First-principles data

| Crystal | Symmetry | Theory | V/N [Å^3/atom] |
|---|---|---|---|
| Sc₃NiZn₂ | P4/mmm, tetragonal | DFT (PBEsol) | 17 |